DFT results

compound	space group	measured	functional	result
CaAgZnAl2 intermetallic	Imm2	-	GGA-PBEsol	mass per unit volume 4.540 g/cm³; average nearest-neighbor distance 2.659 Å; unit-cell parameter a 4.108 Å; unit-cell edge length b 4.185 Å; c 11.37 Å; Ca-site bond length averaged over the 16 nearest neighbours 3.352 Å
SnZn4Te2Se3	Cm	-	r2SCAN meta-GGA	mass per unit volume 5.370 g/cm³; average nearest-neighbor distance 2.523 Å; unit-cell parameter a 21.18 Å; unit-cell edge length b 4.200 Å; c 6.166 Å; interaxial angle β in the conventional cell 100.4 deg
Zr3Nb3N4 (zirconium niobium nitride)	R32	-	r2SCAN meta-GGA	mass per unit volume 7.564 g/cm³; average nearest-neighbor distance 2.195 Å; unit-cell parameter a 5.465 Å; c 15.49 Å; Nb-site bond length averaged over the 4 nearest neighbours 2.193 Å
NaTiSe2 (sodium titanium selenide)	I-4m2	-	GGA-PBEsol	mass per unit volume 4.027 g/cm³; average nearest-neighbor distance 2.628 Å; unit-cell parameter a 3.782 Å; c 13.20 Å; Ti-site bond length averaged over the 4 nearest neighbours 2.437 Å
MgSiP2O8	C2/m	-	r2SCAN meta-GGA	mass per unit volume 3.364 g/cm³; average nearest-neighbor distance 1.581 Å; unit-cell parameter a 7.547 Å; unit-cell edge length b 5.045 Å; c 6.284 Å; interaxial angle β in the conventional cell 91.13 deg
HgZn2SSe2	Imm2	-	r2SCAN meta-GGA	mass per unit volume 6.078 g/cm³; average nearest-neighbor distance 2.442 Å; unit-cell parameter a 4.027 Å; unit-cell edge length b 4.060 Å; c 17.42 Å; Hg-site bond length averaged over the 4 nearest neighbours 2.610 Å
La2NiZn intermetallic	Fm-3m	-	r2SCAN meta-GGA	mass per unit volume 6.860 g/cm³; average nearest-neighbor distance 3.161 Å; unit-cell parameter a 7.301 Å; La-site bond length averaged over the 8 nearest neighbours 3.161 Å
Nb5Ge (niobium germanide)	Cmmm	-	r2SCAN meta-GGA	mass per unit volume 8.511 g/cm³; average nearest-neighbor distance 2.801 Å; unit-cell parameter a 4.427 Å; unit-cell edge length b 13.63 Å; c 3.474 Å; mean nearest-neighbour (NN) distance of niobium for a coordination number of 8 2.837 Å
BaPb2SnTe4 (barium lead tin telluride)	P4/mmm	-	r2SCAN meta-GGA	mass per unit volume 6.652 g/cm³; average nearest-neighbor distance 3.238 Å; unit-cell parameter a 4.699 Å; c 13.35 Å; Ba-site bond length averaged over the 6 nearest neighbours 3.384 Å
LaYAgCu	P4mm	-	r2SCAN meta-GGA	mass per unit volume 6.903 g/cm³; average nearest-neighbor distance 3.062 Å; unit-cell parameter a 3.604 Å; c 7.394 Å; Cu-site bond length averaged over the 13 nearest neighbours 3.263 Å
Os2Ca2Ge2C	C2/m	-	r2SCAN meta-GGA	mass per unit volume 8.069 g/cm³; average nearest-neighbor distance 2.276 Å; unit-cell parameter a 11.07 Å; unit-cell edge length b 4.139 Å; c 7.146 Å; interaxial angle β in the conventional cell 129.0 deg
YGa3Al2N6 (yttrium gallium aluminum nitride)	P-4m2	-	r2SCAN meta-GGA	mass per unit volume 5.013 g/cm³; average nearest-neighbor distance 1.959 Å; unit-cell parameter a 3.243 Å; c 13.73 Å; Y-site bond length averaged over the 4 nearest neighbours 2.199 Å
AlAgSiSe4	I-4	-	r2SCAN meta-GGA	mass per unit volume 4.588 g/cm³; average nearest-neighbor distance 2.361 Å; unit-cell parameter a 5.822 Å; c 10.23 Å; Se-site bond length averaged over the 3 nearest neighbours 2.455 Å
Cu8SeO3	F-43m	-	HSE06 hybrid DFT	mass per unit volume 5.627 g/cm³; average nearest-neighbor distance 1.906 Å; unit-cell parameter a 9.085 Å; mean nearest-neighbour (NN) distance of oxygen for a coordination number of 4 1.906 Å; mean nearest-neighbour (NN) distance of selenium for a coordination number of 4 2.149 Å
Au2GeS3	Cmc21	-	r2SCAN meta-GGA	mass per unit volume 6.280 g/cm³; average nearest-neighbor distance 2.259 Å; unit-cell edge length b 7.909 Å; c 6.095 Å; Au-site bond length averaged over the 4 nearest neighbours 2.685 Å
LuHfTaO6 (lutetium hafnium tantalum oxide)	P42nm	-	r2SCAN meta-GGA	mass per unit volume 9.182 g/cm³; average nearest-neighbor distance 2.025 Å; unit-cell parameter a 4.858 Å; c 9.659 Å; Lu-site bond length averaged over the 6 nearest neighbours 2.207 Å
MnInSn intermetallic	I4mm	-	GGA-PBEsol	mass per unit volume 7.814 g/cm³; average nearest-neighbor distance 2.846 Å; unit-cell parameter a 3.146 Å; c 12.39 Å; In-site bond length averaged over the 14 nearest neighbours 3.265 Å
LaCu intermetallic	R-3m	-	r2SCAN meta-GGA	mass per unit volume 6.419 g/cm³; average nearest-neighbor distance 2.766 Å; unit-cell parameter a 4.330 Å; c 19.36 Å; La-site bond length averaged over the 6 nearest neighbours 3.049 Å
SnTlAgCl5F	P1	-	r2SCAN meta-GGA	mass per unit volume 4.224 g/cm³; average nearest-neighbor distance 2.388 Å; unit-cell parameter a 6.482 Å; unit-cell edge length b 6.529 Å; c 6.542 Å; mean nearest-neighbor distance dNN(F) 1.993 Å
zinc metasilicate	C2/m	ZnSiO3 (amorphous): density = 3.86 g/cm³ (glass)	r2SCAN meta-GGA	mass per unit volume 4.978 g/cm³; average nearest-neighbor distance 1.758 Å; unit-cell parameter a 12.15 Å; unit-cell edge length b 2.812 Å; c 5.738 Å; interaxial angle β in the conventional cell 105.6 deg
PbSr3S4	P4/mmm	-	HSE06 hybrid DFT	mass per unit volume 4.554 g/cm³; average nearest-neighbor distance 3.000 Å; unit-cell parameter a 4.254 Å; c 12.05 Å; Pb-site bond length averaged over the 6 nearest neighbours 3.009 Å
Ni4Mg2In5Sn intermetallic	P-42m	-	r2SCAN meta-GGA	mass per unit volume 6.995 g/cm³; average nearest-neighbor distance 2.643 Å; unit-cell parameter a 6.145 Å; c 6.137 Å; mean nearest-neighbour (NN) distance of magnesium for a coordination number of 4 2.686 Å; mean nearest-neighbour (NN) distance of tin for a coordination number of 4 2.609 Å
Pb3PO4F3	P1	-	GGA-PBEsol	mass per unit volume 6.299 g/cm³; average nearest-neighbor distance 1.944 Å; unit-cell parameter a 4.570 Å; unit-cell edge length b 7.160 Å; c 7.366 Å; Pb-site bond length averaged over the 3 nearest neighbours 2.365 Å
TaRhAgCu intermetallic	F-43m	-	r2SCAN meta-GGA	mass per unit volume 12.53 g/cm³; average nearest-neighbor distance 2.696 Å; unit-cell parameter a 6.226 Å; Ag-site bond length averaged over the 8 nearest neighbours 2.696 Å
ordered K0.75Rb0.25Br	Cmmm	-	r2SCAN meta-GGA	mass per unit volume 2.894 g/cm³; average nearest-neighbor distance 3.318 Å; unit-cell parameter a 9.470 Å; unit-cell edge length b 13.38 Å; c 4.729 Å; Br-site bond length averaged over the 6 nearest neighbours 3.347 Å
TaAs2	P4/nmm	TaAs2 (NbAs2 type, C2/m): density = 10.34 g/cm³ (X-ray density, X-ray diffraction)	r2SCAN meta-GGA	mass per unit volume 10.35 g/cm³; average nearest-neighbor distance 2.700 Å; unit-cell parameter a 3.727 Å; c 7.642 Å; average distance from the As site to its first coordination shell 2.830 Å
Sn2Se2S	Pm	-	r²SCAN+rVV10	mass per unit volume 5.663 g/cm³; average nearest-neighbor distance 2.715 Å; unit-cell parameter a 6.839 Å; unit-cell edge length b 3.947 Å; c 9.552 Å; interaxial angle β in the conventional cell 103.6 deg
CeNiAs (cerium nickel arsenide)	P63/mmc	-	GGA-PBEsol	mass per unit volume 8.180 g/cm³; average nearest-neighbor distance 2.571 Å; unit-cell parameter a 4.039 Å; c 7.868 Å; Ce-site bond length averaged over the 12 nearest neighbours 3.051 Å
ordered Ga0.4Al0.6N	Imm2	-	r2SCAN meta-GGA	mass per unit volume 4.461 g/cm³; average nearest-neighbor distance 1.898 Å; unit-cell parameter a 3.126 Å; unit-cell edge length b 15.64 Å; c 4.422 Å; N-site bond length averaged over the 4 nearest neighbours 1.915 Å
ordered Sr3As1.5P0.5	Cm	-	GGA-PBEsol	mass per unit volume 4.181 g/cm³; average nearest-neighbor distance 3.098 Å; unit-cell parameter a 16.11 Å; unit-cell edge length b 5.175 Å; c 8.960 Å; interaxial angle β in the conventional cell 123.8 deg
Ag2Ga2Se3Te	R3m	-	r²SCAN+D3(BJ)	mass per unit volume 5.625 g/cm³; average nearest-neighbor distance 2.493 Å; unit-cell parameter a 4.025 Å; c 45.42 Å; Ag-site bond length averaged over the 4 nearest neighbours 2.550 Å
Y2Co3Ge (yttrium cobalt germanide)	R-3m	-	r2SCAN meta-GGA	mass per unit volume 7.642 g/cm³; average nearest-neighbor distance 2.597 Å; unit-cell parameter a 5.246 Å; mean nearest-neighbour (NN) distance of cobalt for a coordination number of 12 2.764 Å